First-principles data

formula & case & functional & distance between the Ti and F atoms that become bonded in the reaction [Å] & titanium-fluorine bond order from Mayer analysis for the bond that the reaction forms \\
\hline
pre-reactive complex for gas-phase ligand exchange between PtF6 and TiCl4 to form PtClF5 and TiCl3F & 2S+1 = 3 & ωB97X-D3(BJ) & 1.96 & 0.48 \\